Computed values

hexagonal La2O3 (P-3m1), Al on La's site next to a vacancy of La, in its lowest form at each charge; DFT-HSE06 (remark: not checked against measurements); P_min (q = -3, E_F at VBM), lowest principal value of the elastic dipole tensor P_ij (P > 0 for expansion): -7.1 eV; middle principal elastic dipole moment at charge -3, Fermi level at VBM (sign convention: positive expands the crystal): -1.8 eV; largest principal value of the elastic dipole tensor in charge state -3 with the Fermi level at the VBM (positive for lattice expansion): 3.4 eV
aluminium nitride, complex formed by Y on the Al site and H at an interstitial site (Y_Al–H_i), charge-state-specific ground-state geometry; DD-r2SCAN (remark: not checked against measurements); P_min (q = -1, E_F at VBM), lowest principal value of the elastic dipole tensor P_ij (P > 0 for expansion): 14.8 eV; middle principal elastic dipole moment at charge -1, Fermi level at VBM (sign convention: positive expands the crystal): 23.5 eV; largest principal value of the elastic dipole tensor in charge state -1 with the Fermi level at the VBM (positive for lattice expansion): 30.5 eV
α-aluminum(III) oxide, complex formed by N on the O site and the Al vacancy (NO–VAl), charge-state-specific ground-state geometry; DD-r2SCAN (remark: the supercell may bias an open shell's anisotropy; not checked against measurements); P_min (q = -3, E_F at VBM), lowest principal value of the elastic dipole tensor P_ij (P > 0 for expansion): 1.9 eV; middle principal elastic dipole moment at charge -3, Fermi level at VBM (sign convention: positive expands the crystal): 21.2 eV; largest principal value of the elastic dipole tensor in charge state -3 with the Fermi level at the VBM (positive for lattice expansion): 23.1 eV
hafnium zirconate (No. 7), complex formed by W on the Hf site and the Zr vacancy (WHf–VZr), alloy with ordered site occupancies, energetically preferred defect structure taken separately for each charge; DFT-HSE06 (remark: the supercell may bias an open shell's anisotropy; not checked against measurements); P_min (q = -3, E_F at VBM), lowest principal value of the elastic dipole tensor P_ij (P > 0 for expansion): 1.4 eV; middle principal elastic dipole moment at charge -3, Fermi level at VBM (sign convention: positive expands the crystal): 10.7 eV; largest principal value of the elastic dipole tensor in charge state -3 with the Fermi level at the VBM (positive for lattice expansion): 12.6 eV
magnesium monoxide, complex formed by B on the Mg site and F on the O site (BMg–FO), charge-state-specific ground-state geometry; DFT-HSE06 (remark: not checked against measurements); P_min (q = +2, E_F at VBM), lowest principal value of the elastic dipole tensor P_ij (P > 0 for expansion): 2.6 eV; middle principal elastic dipole moment at charge +2, Fermi level at VBM (sign convention: positive expands the crystal): 4.5 eV; largest principal value of the elastic dipole tensor in charge state +2 with the Fermi level at the VBM (positive for lattice expansion): 10.0 eV
4H-SiC (P63mc), interstitial P, in the lowest form on its migration path; DFT-PBEsol (remark: a rival form or path lies close; not checked against measurements); P_min (q = +3, E_F at VBM), lowest principal value of the elastic dipole tensor P_ij (P > 0 for expansion): 25.1 eV; middle principal elastic dipole moment at charge +3, Fermi level at VBM (sign convention: positive expands the crystal): 32.3 eV; largest principal value of the elastic dipole tensor in charge state +3 with the Fermi level at the VBM (positive for lattice expansion): 42.5 eV
indium gallium zinc oxide (No. 10), complex formed by Sn on the In site and the In vacancy (SnIn–VIn), chemically ordered cations, lowest-energy relaxed structure in each charge state; DFT-r2SCAN (remark: not checked against measurements); P_min (q = -2, E_F at VBM), lowest principal value of the elastic dipole tensor P_ij (P > 0 for expansion): -5.4 eV; middle principal elastic dipole moment at charge -2, Fermi level at VBM (sign convention: positive expands the crystal): -2.8 eV; largest principal value of the elastic dipole tensor in charge state -2 with the Fermi level at the VBM (positive for lattice expansion): -0.9 eV
gallium mononitride, Mn on the Ga site (MnGa), charge-state-specific ground-state geometry; DD-r2SCAN (remark: not checked against measurements); P_min (q = -1, E_F at VBM), lowest principal value of the elastic dipole tensor P_ij (P > 0 for expansion): 5.1 eV; middle principal elastic dipole moment at charge -1, Fermi level at VBM (sign convention: positive expands the crystal): 5.1 eV; largest principal value of the elastic dipole tensor in charge state -1 with the Fermi level at the VBM (positive for lattice expansion): 7.6 eV
elemental silicon, complex formed by an As substitutional and C at an interstitial site (As_Si–C_i), charge-state-specific ground-state geometry; DD-r2SCAN; P_min (q = +1, E_F at VBM), lowest principal value of the elastic dipole tensor P_ij (P > 0 for expansion): -4.1 eV; middle principal elastic dipole moment at charge +1, Fermi level at VBM (sign convention: positive expands the crystal): 5.8 eV; largest principal value of the elastic dipole tensor in charge state +1 with the Fermi level at the VBM (positive for lattice expansion): 16.9 eV
alpha-quartz silicon(IV) oxide (No. 154), Ir on the Si site (IrSi), charge-state-specific ground-state geometry; DD-r2SCAN (remark: the supercell may bias an open shell's anisotropy; not checked against measurements); P_min (q = -1, E_F at VBM), lowest principal value of the elastic dipole tensor P_ij (P > 0 for expansion): -5.4 eV; middle principal elastic dipole moment at charge -1, Fermi level at VBM (sign convention: positive expands the crystal): 5.6 eV; largest principal value of the elastic dipole tensor in charge state -1 with the Fermi level at the VBM (positive for lattice expansion): 9.8 eV
β-trisilicon tetranitride (No. 176), N antisite on the Si site (NSi), charge-state-specific ground-state geometry; DFT-r2SCAN (remark: the supercell may bias an open shell's anisotropy; not checked against measurements); P_min (q = 0), lowest principal value of the elastic dipole tensor P_ij (P > 0 for expansion): -16.1 eV; intermediate principal elastic dipole component, charge 0 (sign convention: positive = expansive): -11.7 eV; P_1 in the 0 charge state (elastic dipole principal values ordered P_1 ≥ P_2 ≥ P_3, positive for dilatation of the crystal): 2.9 eV
zinc-blende SiGe (No. 216), C at an interstitial site (C_i), alloy with ordered site occupancies, energetically preferred defect structure taken separately for each charge; DD-r2SCAN (remark: not checked against measurements); P_min (q = 0), lowest principal value of the elastic dipole tensor P_ij (P > 0 for expansion): -5.1 eV; intermediate principal elastic dipole component, charge 0 (sign convention: positive = expansive): 5.1 eV; P_1 in the 0 charge state (elastic dipole principal values ordered P_1 ≥ P_2 ≥ P_3, positive for dilatation of the crystal): 15.5 eV
monoclinic hafnium(IV) oxide, complex formed by W on the Hf site and an O self-interstitial (W_Hf–O_i), charge-state-specific ground-state geometry; DD-r2SCAN (remark: not checked against measurements); P_min (q = 0), lowest principal value of the elastic dipole tensor P_ij (P > 0 for expansion): -12.6 eV; intermediate principal elastic dipole component, charge 0 (sign convention: positive = expansive): -6.5 eV; P_1 in the 0 charge state (elastic dipole principal values ordered P_1 ≥ P_2 ≥ P_3, positive for dilatation of the crystal): 3.1 eV
hafnium(IV) silicate (No. 141), complex formed by F on the O site and the O vacancy (FO–VO), at the global minimum of its migration energy profile; DFT-PBEsol (remark: a rival form or path lies close; not checked against measurements); P_min (q = +1, E_F at VBM), lowest principal value of the elastic dipole tensor P_ij (P > 0 for expansion): -8.5 eV; middle principal elastic dipole moment at charge +1, Fermi level at VBM (sign convention: positive expands the crystal): -3.8 eV; largest principal value of the elastic dipole tensor in charge state +1 with the Fermi level at the VBM (positive for lattice expansion): -0.8 eV
monoclinic gallium sesquioxide, Ta on the Ga site (TaGa), charge-state-specific ground-state geometry; DFT-HSE06 (remark: not checked against measurements); P_min (q = +2, E_F at VBM), lowest principal value of the elastic dipole tensor P_ij (P > 0 for expansion): 4.9 eV; middle principal elastic dipole moment at charge +2, Fermi level at VBM (sign convention: positive expands the crystal): 8.5 eV; largest principal value of the elastic dipole tensor in charge state +2 with the Fermi level at the VBM (positive for lattice expansion): 8.5 eV
germanium, Se-vacancy complex (SeGe–VGe), at the global minimum of its migration energy profile; DFT-PBEsol (remark: the same calculation in r2SCAN missed its lab check); P_min (q = -2, E_F at VBM), lowest principal value of the elastic dipole tensor P_ij (P > 0 for expansion): -7.5 eV; middle principal elastic dipole moment at charge -2, Fermi level at VBM (sign convention: positive expands the crystal): -7.5 eV; largest principal value of the elastic dipole tensor in charge state -2 with the Fermi level at the VBM (positive for lattice expansion): -4.2 eV
cubic yttrium oxide, Mn replacing Y, lowest-energy structure taken separately for each charge; DFT-r2SCAN (remark: the supercell may bias an open shell's anisotropy; not checked against measurements); P_min (q = 0), lowest principal value of the elastic dipole tensor P_ij (P > 0 for expansion): -15.8 eV; intermediate principal elastic dipole component, charge 0 (sign convention: positive = expansive): -8.5 eV; P_1 in the 0 charge state (elastic dipole principal values ordered P_1 ≥ P_2 ≥ P_3, positive for dilatation of the crystal): -6.6 eV
rock-salt zirconium(III) nitride (No. 225), B at an interstitial site (B_i), at the global minimum of its migration energy profile; RPBE (remark: a rival form or path lies close; not checked against measurements); algebraically smallest eigenvalue of P_ij, the elastic dipole tensor (positive if the crystal expands): 12.4 eV; P_2, elastic dipole tensor eigenvalue with P_1 ≤ P_2 ≤ P_3 (positive for expansion): 25.0 eV; highest principal component of the elastic dipole tensor, P_max (positive for expansion of the host): 25.0 eV
α-cobalt metal, Ga substitutional (GaCo); DFT-PBEsol (remark: the same calculation in RPBE missed its lab check); algebraically smallest eigenvalue of P_ij, the elastic dipole tensor (positive if the crystal expands): 3.1 eV; P_2, elastic dipole tensor eigenvalue with P_1 ≤ P_2 ≤ P_3 (positive for expansion): 3.1 eV; highest principal component of the elastic dipole tensor, P_max (positive for expansion of the host): 3.6 eV
gallium monoarsenide, arsenic–gallium divacancy (VAs–VGa), charge-state-specific ground-state geometry; DFT-HSE06; P_min (q = 0), lowest principal value of the elastic dipole tensor P_ij (P > 0 for expansion): -2.4 eV; intermediate principal elastic dipole component, charge 0 (sign convention: positive = expansive): 1.8 eV; P_1 in the 0 charge state (elastic dipole principal values ordered P_1 ≥ P_2 ≥ P_3, positive for dilatation of the crystal): 1.8 eV
aluminium, Sn-vacancy complex (SnAl–VAl), at the global minimum of its migration energy profile; RPBE (remark: the same calculation in PBEsol missed its lab check); algebraically smallest eigenvalue of P_ij, the elastic dipole tensor (positive if the crystal expands): 1.6 eV; P_2, elastic dipole tensor eigenvalue with P_1 ≤ P_2 ≤ P_3 (positive for expansion): 3.7 eV; highest principal component of the elastic dipole tensor, P_max (positive for expansion of the host): 3.8 eV
MnP-type nickel monosilicide, C at an interstitial site (C_i), at the global minimum of its migration energy profile; DFT-PBEsol (remark: a rival form or path lies close; not checked against measurements); algebraically smallest eigenvalue of P_ij, the elastic dipole tensor (positive if the crystal expands): 3.7 eV; P_2, elastic dipole tensor eigenvalue with P_1 ≤ P_2 ≤ P_3 (positive for expansion): 8.8 eV; highest principal component of the elastic dipole tensor, P_max (positive for expansion of the host): 19.2 eV